Relaxed structures from a DFT study of Re on Si's site at the 90° Shockley partial in Si (Fd-3m)

They can include metastable forms and reference structures, such as a clean host or a free molecule. Learned potentials proposed many of the starting structures, and made any amorphous part.

The host after the guest has left (Si576), relaxed in r2SCAN:
576
Lattice="18.8602 -18.9094 0.0129 21.0645 18.9094 -0.0214 0 0 15.3992" pbc="T T T"
Si 21.815 -15.348 0.013
Si 21.731 -12.991 0.01
Si 23.916 -12.16 0.014
Si 17.255 -9.854 0.005
Si 23.901 -9.818 0.015
Si 19.486 -9.061 0.01
Si 19.53 -6.7 0.014
Si 26.141 -6.7 0.015
Si 15.075 -5.907 0.004
Si 21.761 -5.902 0.016
Si 28.351 -5.944 0.042
Si 34.893 -3.737 0.044
Si 15.176 -3.54 0.006
Si 21.874 -3.544 0.017
Si 3.683 -2.75 0.015
Si 17.452 -2.767 0.011
Si 24.109 -2.74 0.018
Si 17.738 -0.417 0.02
Si 1.071 0.395 0.022
Si 19.974 0.391 0.004
Si 20.25 2.74 0.011
Si 7.331 2.791 0.001
Si 13.738 2.886 0.024
Si 22.493 3.549 0.007
Si 15.95 3.587 0.016
Si 29.332 5.832 -0.013
Si 16.017 5.919 0.024
Si 22.608 5.907 0.004
Si 11.642 6.729 -0.005
Si 18.227 6.69 0.012
Si 24.847 6.697 0.001
Si 18.258 9.032 0.019
Si 11.647 9.051 0.011
Si 24.887 9.061 -0.002
Si 20.46 9.841 0.003
Si 27.12 9.851 0.005
Si 20.433 12.196 0.004
Si 27.103 12.222 -0.005
Si 16.064 12.853 0.025
Si 22.636 12.998 -0.006
Si 22.543 15.356 -0.008
Si 18.143 16.113 0.004
Si 28.417 -3.602 0.056
Si 3.34 -0.394 0.075
Si 7.625 0.429 0.068
Si 13.874 9.75 0.07
Si 13.877 12.062 0.135
Si 30.665 -3.07 0.264
Si 13.347 0.604 0.269
Si 31.142 -0.802 0.546
Si 11.131 0.612 1.257
Si 33.308 -0.696 1.63
Si 11.727 -3.429 1.803
Si 10.569 2.862 1.764
Si 16.284 -16.164 1.909
Si 18.492 -15.355 1.924
Si 18.405 -12.998 1.925
Si 25.018 -12.958 1.926
Si 13.881 -12.273 1.916
Si 20.617 -12.204 1.932
Si 13.889 -9.877 1.915
Si 20.597 -9.847 1.933
Si 27.188 -9.821 1.92
Si 16.131 -9.074 1.932
Si 29.407 -9.104 1.946
Si 9.43 -9.046 1.924
Si 22.807 -9.043 1.94
Si 16.174 -6.696 1.939
Si 22.847 -6.692 1.942
Si 9.44 -6.639 1.918
Si 18.424 -5.916 1.94
Si 25.064 -5.908 1.94
Si 11.693 -5.829 1.862
Si 18.533 -3.553 1.946
Si 25.163 -3.554 1.943
Si 4.837 -3.523 1.943
Si 33.779 -2.963 1.944
Si 20.786 -2.757 1.941
Si 14.066 -2.71 1.911
Si 21.03 -0.404 1.931
Si 27.6 -0.424 1.883
Si 23.286 0.403 1.895
Si 37.671 0.384 1.891
Si 30.359 2.606 1.94
Si 16.962 2.741 1.946
Si 4.065 2.764 1.928
Si 23.591 2.752 1.928
Si 32.702 3.355 1.881
Si 19.186 3.533 1.94
Si 25.868 3.529 1.932
Si 6.217 3.61 1.904
Si 12.704 3.721 1.929
Si 32.704 5.778 1.887
Si 19.295 5.886 1.938
Si 25.967 5.896 1.92
Si 12.73 6.027 1.945
Si 28.234 6.637 1.931
Si 21.514 6.696 1.93
Si 8.337 6.767 1.87
Si 28.262 9.038 1.919
Si 21.556 9.055 1.93
Si 23.777 9.856 1.922
Si 23.759 12.219 1.921
Si 19.323 12.976 1.933
Si 25.98 13.023 1.918
Si 19.235 15.328 1.932
Si 21.41 16.144 1.919
Si 21.057 18.498 1.912
Si 29.412 -6.784 1.961
Si 27.382 -2.784 1.975
Si 7.062 -2.7 1.952
Si 14.529 -0.38 2.015
Si 4.473 0.419 1.993
Si 16.748 0.388 1.97
Si 14.954 6.7 1.96
Si 14.972 9.018 1.991
Si 17.168 9.805 1.954
Si 17.147 12.14 1.966
Si 31.628 -6.097 2.086
Si 6.788 -0.335 2.104
Si 31.631 -3.791 2.213
Si 29.831 0.279 2.2
Si 11.232 -0.345 3.464
Si 34.207 0.301 3.651
Si 9.46 3.684 3.699
Si 15.049 -13.027 3.839
Si 10.546 -9.879 3.842
Si 12.776 -9.04 3.833
Si 12.799 -6.639 3.817
Si 8.317 -3.385 3.847
Si 10.666 -2.652 3.751
Si 24.302 -0.402 3.832
Si 36.537 -0.435 3.77
Si 1.085 0.405 3.83
Si 26.52 0.375 3.784
Si 33.956 2.676 3.787
Si 13.676 2.775 3.836
Si 36.183 3.513 3.811
Si 22.62 5.909 3.849
Si 9.444 6.008 3.773
Si 31.6 6.623 3.823
Si 24.86 6.706 3.84
Si 24.906 9.077 3.84
Si 27.147 9.876 3.833
Si 27.15 12.266 3.833
Si 22.626 12.992 3.844
Si 22.531 15.348 3.84
Si 18.116 16.134 3.847
Si 19.626 -16.146 3.852
Si 21.815 -15.342 3.861
Si 21.725 -12.992 3.858
Si 17.275 -12.225 3.85
Si 23.92 -12.193 3.86
Si 17.261 -9.858 3.853
Si 23.893 -9.849 3.863
Si 19.489 -9.067 3.859
Si 26.093 -9.066 3.853
Si 19.532 -6.706 3.861
Si 26.106 -6.738 3.869
Si 28.322 -6.036 3.881
Si 15.063 -5.879 3.862
Si 21.759 -5.907 3.866
Si 8.328 -5.8 3.852
Si 28.351 -3.727 3.893
Si 21.87 -3.552 3.864
Si 34.834 -3.642 3.906
Si 15.139 -3.502 3.872
Si 3.661 -2.753 3.857
Si 17.437 -2.755 3.874
Si 24.098 -2.758 3.866
Si 3.323 -0.397 3.859
Si 17.721 -0.406 3.933
Si 13.428 0.417 3.907
Si 19.988 0.387 3.889
Si 20.261 2.737 3.862
Si 26.97 2.706 3.86
Si 7.285 2.897 3.857
Si 29.314 3.397 3.91
Si 15.897 3.531 3.87
Si 22.503 3.546 3.852
Si 29.348 5.808 3.871
Si 15.994 5.878 3.882
Si 18.208 6.664 3.864
Si 11.638 6.768 3.867
Si 18.249 9.01 3.87
Si 11.64 9.087 3.882
Si 13.869 9.777 3.92
Si 20.448 9.833 3.856
Si 20.425 12.189 3.855
Si 16.034 12.925 3.886
Si 13.864 12.093 3.979
Si 30.491 -2.891 4.094
Si 7.701 0.608 4.119
Si 29.935 -0.618 4.489
Si 9.903 0.608 5.123
Si 27.721 -0.598 5.523
Si 10.437 2.852 5.632
Si 11.718 -3.438 5.736
Si 33.398 -0.445 5.716
Si 37.682 0.387 5.684
Si 32.842 3.496 5.749
Si 32.775 5.873 5.746
Si 8.353 6.753 5.724
Si 21.093 18.51 5.729
Si 16.282 -16.163 5.765
Si 18.491 -15.36 5.78
Si 18.405 -13.001 5.78
Si 25.018 -12.939 5.8
Si 13.932 -12.214 5.765
Si 20.616 -12.208 5.786
Si 20.592 -9.852 5.788
Si 13.916 -9.837 5.758
Si 27.198 -9.822 5.776
Si 16.153 -9.054 5.776
Si 22.802 -9.056 5.788
Si 29.404 -9.059 5.817
Si 9.431 -9.046 5.768
Si 16.192 -6.686 5.778
Si 22.835 -6.708 5.795
Si 29.408 -6.734 5.836
Si 9.439 -6.644 5.773
Si 18.44 -5.912 5.787
Si 25.048 -5.933 5.796
Si 11.688 -5.835 5.756
Si 18.554 -3.554 5.789
Si 25.12 -3.595 5.802
Si 4.825 -3.534 5.769
Si 27.333 -2.88 5.803
Si 20.809 -2.757 5.795
Si 33.715 -2.807 5.802
Si 7.036 -2.701 5.764
Si 14.027 -2.705 5.82
Si 21.076 -0.407 5.8
Si 4.313 0.414 5.81
Si 23.315 0.403 5.782
Si 16.948 2.727 5.793
Si 30.617 2.674 5.839
Si 4.066 2.777 5.776
Si 23.592 2.755 5.776
Si 19.178 3.523 5.781
Si 25.861 3.54 5.763
Si 6.225 3.635 5.8
Si 12.65 3.58 5.763
Si 12.697 5.926 5.779
Si 19.295 5.878 5.782
Si 25.963 5.907 5.763
Si 14.916 6.672 5.807
Si 21.513 6.69 5.771
Si 28.219 6.68 5.759
Si 14.946 9.008 5.837
Si 21.558 9.049 5.773
Si 28.255 9.065 5.756
Si 17.152 9.792 5.79
Si 23.776 9.851 5.762
Si 17.138 12.133 5.788
Si 23.756 12.213 5.762
Si 19.316 12.98 5.777
Si 25.973 13.016 5.751
Si 19.23 15.338 5.769
Si 21.412 16.149 5.763
Si 31.614 -6.001 5.896
Si 6.523 -0.368 5.876
Si 16.586 0.389 5.855
Si 31.588 -3.671 5.995
Si 14.263 -0.344 5.952
Si 31.21 0.364 6.2
Si 9.81 -0.373 7.307
Si 26.804 0.356 7.55
Si 10.416 -2.679 7.592
Si 24.478 -0.398 7.65
Si 36.727 -0.419 7.648
Si 34.519 0.368 7.586
Si 27.011 2.722 7.648
Si 9.457 3.68 7.592
Si 19.627 -16.148 7.708
Si 21.817 -15.344 7.715
Si 15.064 -13.001 7.698
Si 21.734 -12.986 7.713
Si 17.287 -12.205 7.708
Si 23.92 -12.154 7.717
Si 10.551 -9.859 7.697
Si 17.267 -9.839 7.708
Si 23.907 -9.81 7.718
Si 12.789 -9.053 7.685
Si 19.495 -9.052 7.714
Si 26.116 -9.024 7.703
Si 12.822 -6.668 7.668
Si 19.539 -6.691 7.719
Si 26.149 -6.681 7.725
Si 8.265 -5.875 7.696
Si 15.081 -5.901 7.704
Si 21.771 -5.897 7.723
Si 34.836 -3.655 7.686
Si 8.192 -3.503 7.691
Si 15.181 -3.536 7.707
Si 21.891 -3.538 7.728
Si 17.458 -2.767 7.713
Si 3.688 -2.747 7.711
Si 24.133 -2.742 7.733
Si 17.744 -0.419 7.719
Si 1.079 0.4 7.713
Si 19.981 0.388 7.7
Si 20.251 2.737 7.705
Si 33.998 2.702 7.685
Si 7.331 2.796 7.701
Si 13.736 2.884 7.723
Si 22.491 3.549 7.693
Si 29.309 3.485 7.668
Si 36.21 3.542 7.685
Si 15.949 3.581 7.715
Si 16.019 5.911 7.721
Si 22.608 5.907 7.695
Si 29.347 5.873 7.671
Si 9.437 6.005 7.652
Si 31.605 6.65 7.669
Si 11.642 6.747 7.699
Si 18.228 6.686 7.706
Si 24.844 6.702 7.681
Si 18.262 9.028 7.707
Si 11.644 9.074 7.718
Si 24.887 9.067 7.686
Si 20.461 9.843 7.698
Si 27.115 9.87 7.67
Si 20.436 12.198 7.696
Si 27.101 12.235 7.676
Si 16.04 12.919 7.7
Si 22.639 13.002 7.689
Si 22.548 15.36 7.686
Si 18.122 16.127 7.69
Si 28.362 -5.908 7.76
Si 28.418 -3.559 7.779
Si 3.346 -0.39 7.77
Si 7.625 0.433 7.767
Si 13.855 9.82 7.755
Si 13.841 12.158 7.805
Si 30.628 -2.831 7.986
Si 13.344 0.602 7.968
Si 31.132 -0.563 8.459
Si 11.129 0.613 8.957
Si 33.371 -0.632 9.35
Si 11.728 -3.423 9.503
Si 10.569 2.863 9.462
Si 16.304 -16.155 9.628
Si 18.508 -15.347 9.636
Si 18.416 -12.99 9.632
Si 25.024 -12.948 9.628
Si 13.891 -12.255 9.621
Si 20.626 -12.194 9.636
Si 13.895 -9.862 9.619
Si 20.607 -9.837 9.637
Si 27.199 -9.799 9.626
Si 16.137 -9.065 9.635
Si 9.431 -9.028 9.621
Si 22.818 -9.029 9.645
Si 16.179 -6.689 9.641
Si 22.865 -6.677 9.65
Si 9.441 -6.627 9.618
Si 18.429 -5.911 9.643
Si 11.695 -5.821 9.562
Si 4.838 -3.524 9.64
Si 18.54 -3.548 9.649
Si 33.801 -2.92 9.635
Si 20.795 -2.753 9.645
Si 7.063 -2.7 9.65
Si 14.067 -2.708 9.61
Si 21.054 -0.401 9.618
Si 27.633 -0.37 9.619
Si 23.322 0.402 9.564
Si 37.72 0.397 9.593
Si 16.964 2.738 9.643
Si 4.069 2.768 9.629
Si 23.595 2.755 9.603
Si 32.712 3.393 9.599
Si 19.188 3.533 9.634
Si 25.868 3.536 9.572
Si 6.221 3.617 9.606
Si 12.704 3.721 9.627
Si 32.714 5.809 9.596
Si 19.298 5.886 9.631
Si 25.963 5.91 9.591
Si 12.731 6.027 9.64
Si 14.952 6.709 9.642
Si 21.517 6.696 9.623
Si 28.204 6.729 9.572
Si 8.343 6.783 9.573
Si 21.559 9.055 9.624
Si 28.246 9.099 9.589
Si 17.169 9.808 9.628
Si 23.779 9.857 9.614
Si 17.149 12.143 9.618
Si 23.76 12.22 9.616
Si 19.326 12.975 9.621
Si 25.982 13.021 9.613
Si 19.235 15.327 9.609
Si 21.412 16.144 9.609
Si 21.089 18.502 9.612
Si 29.414 -9.065 9.656
Si 29.426 -6.734 9.68
Si 25.086 -5.882 9.655
Si 25.206 -3.528 9.67
Si 27.433 -2.73 9.719
Si 14.53 -0.38 9.713
Si 4.474 0.421 9.693
Si 16.749 0.387 9.666
Si 30.337 2.76 9.659
Si 14.968 9.032 9.655
Si 31.624 -5.991 9.778
Si 6.788 -0.335 9.802
Si 31.635 -3.657 9.928
Si 29.785 0.489 10.104
Si 11.232 -0.344 11.164
Si 34.278 0.28 11.351
Si 9.461 3.681 11.397
Si 15.042 -13.035 11.543
Si 10.549 -9.856 11.545
Si 12.777 -9.029 11.535
Si 12.8 -6.63 11.519
Si 8.315 -3.383 11.548
Si 10.665 -2.65 11.451
Si 24.293 -0.381 11.531
Si 36.591 -0.439 11.46
Si 1.098 0.407 11.538
Si 26.496 0.435 11.489
Si 33.939 2.649 11.505
Si 13.68 2.774 11.533
Si 26.93 2.785 11.529
Si 22.507 3.547 11.538
Si 36.169 3.504 11.521
Si 29.201 3.674 11.517
Si 22.62 5.91 11.542
Si 9.446 6.005 11.471
Si 29.294 6.002 11.52
Si 24.86 6.706 11.527
Si 31.59 6.654 11.52
Si 24.905 9.078 11.535
Si 27.143 9.883 11.535
Si 20.426 12.185 11.548
Si 27.146 12.27 11.536
Si 22.627 12.988 11.541
Si 22.528 15.343 11.536
Si 18.143 16.123 11.536
Si 19.64 -16.142 11.559
Si 21.827 -15.332 11.565
Si 21.739 -12.978 11.561
Si 17.271 -12.226 11.554
Si 23.934 -12.17 11.562
Si 17.26 -9.859 11.555
Si 23.919 -9.818 11.565
Si 19.489 -9.063 11.561
Si 26.123 -9.017 11.558
Si 19.536 -6.703 11.564
Si 26.167 -6.671 11.579
Si 15.063 -5.875 11.563
Si 21.764 -5.898 11.569
Si 28.388 -5.909 11.603
Si 8.326 -5.797 11.554
Si 34.888 -3.708 11.554
Si 28.503 -3.556 11.65
Si 15.139 -3.498 11.572
Si 21.881 -3.544 11.569
Si 3.661 -2.76 11.557
Si 17.434 -2.752 11.572
Si 24.111 -2.737 11.574
Si 3.331 -0.401 11.563
Si 17.725 -0.404 11.626
Si 13.429 0.417 11.605
Si 19.994 0.39 11.575
Si 20.264 2.741 11.556
Si 7.286 2.894 11.557
Si 15.899 3.536 11.563
Si 15.995 5.885 11.568
Si 18.21 6.667 11.556
Si 11.64 6.764 11.562
Si 18.249 9.014 11.555
Si 11.644 9.082 11.575
Si 13.874 9.766 11.588
Si 20.451 9.83 11.551
Si 13.88 12.077 11.628
Si 16.063 12.877 11.555
Si 7.698 0.605 11.82
Si 30.701 -2.803 11.985
Si 29.76 0.614 12.565
Si 9.902 0.605 12.823
Si 33.53 -0.686 13.335
Si 27.679 -0.368 13.328
Si 10.438 2.848 13.33
Si 11.717 -3.436 13.437
Si 37.688 0.377 13.394
Si 30.328 2.768 13.367
Si 32.702 3.373 13.421
Si 32.709 5.794 13.439
Si 8.351 6.744 13.42
Si 21.098 18.505 13.435
Si 16.28 -16.172 13.465
Si 18.49 -15.361 13.48
Si 18.406 -13.001 13.48
Si 25.017 -12.943 13.499
Si 13.882 -12.263 13.461
Si 20.619 -12.201 13.485
Si 13.891 -9.87 13.456
Si 20.601 -9.842 13.486
Si 27.197 -9.834 13.472
Si 16.133 -9.075 13.475
Si 29.4 -9.079 13.509
Si 9.426 -9.041 13.474
Si 22.815 -9.034 13.486
Si 29.419 -6.76 13.528
Si 16.18 -6.701 13.477
Si 22.86 -6.679 13.491
Si 9.437 -6.641 13.476
Si 18.429 -5.919 13.485
Si 25.08 -5.877 13.494
Si 11.686 -5.833 13.457
Si 18.543 -3.559 13.486
Si 4.821 -3.542 13.474
Si 25.189 -3.521 13.502
Si 33.843 -3.008 13.511
Si 20.795 -2.756 13.489
Si 7.032 -2.704 13.466
Si 14.026 -2.702 13.52
Si 27.415 -2.727 13.517
Si 31.237 -0.801 13.472
Si 21.056 -0.404 13.495
Si 4.312 0.41 13.516
Si 23.285 0.415 13.477
Si 16.95 2.735 13.491
Si 4.069 2.774 13.478
Si 23.576 2.765 13.476
Si 19.183 3.528 13.48
Si 6.226 3.631 13.5
Si 12.653 3.575 13.46
Si 25.836 3.564 13.464
Si 12.7 5.919 13.473
Si 19.294 5.885 13.482
Si 25.95 5.925 13.466
Si 14.919 6.668 13.496
Si 21.517 6.688 13.472
Si 28.201 6.709 13.484
Si 14.95 9.002 13.519
Si 21.557 9.047 13.474
Si 28.244 9.083 13.476
Si 17.159 9.779 13.486
Si 23.778 9.844 13.466
Si 17.15 12.114 13.485
Si 23.754 12.207 13.464
Si 19.323 12.97 13.476
Si 25.973 13.005 13.462
Si 19.237 15.326 13.47
Si 21.415 16.144 13.464
Si 31.665 -6.179 13.607
Si 6.522 -0.372 13.58
Si 16.589 0.395 13.551
Si 31.71 -3.903 13.726
Si 14.266 -0.341 13.651
Si 9.811 -0.374 15.008
Si 10.415 -2.681 15.293
Si 36.685 -0.437 15.337
Si 34.442 0.293 15.256
Si 26.664 0.405 15.311
Si 33.935 2.637 15.345
Si 9.457 3.672 15.29
Si 9.436 5.994 15.349
Si 19.625 -16.152 15.406
Si 15.039 -13.03 15.388
Si 17.267 -12.222 15.401
Si 10.542 -9.879 15.394
Si 12.778 -9.067 15.383
Si 26.108 -9.039 15.395
Si 12.817 -6.678 15.366
Si 8.263 -5.878 15.401
Si 8.19 -3.505 15.393
Si 24.393 -0.392 15.372
Si 26.942 2.748 15.382
Si 29.247 3.433 15.385
Si 36.16 3.508 15.363
Si 31.584 6.621 15.368
